SiO2(101) (α-cristobalite, 4.9 single silanols/nm²), band of the antisymmetric Hf-Cl stretch of Cl bonded to Hf (one mode per cell) at the reacting site after the step Zr-O-H* + HfCl4 → Zr-O-HfCl3* + HCl (earlier: ZrCl4 binds at O-H and loses Cl as HCl, then H2O replaces the grafted group's Cl with OH, releasing HCl (three times)), 1.6 nm² per periodic cell by PBEsol (remark: the product may have lower forms) => average bond length for the stretching mode 2.402 Å